First-principles data

At the r2SCAN level, the recoil ejection of H from the surface of Si(100)-(2×1), with one H on each dimer atom (kick 25° from the outward normal at a random open azimuth to the H atom, which has 1 H-Si bond to the surface and is outermost, 1.18 nm² cell at 0 K) shows a length of its H-Si bond to the surface (before the kick) of 1.49 Å and a Bader charge of the kicked H (before the kick) of -0.61 e.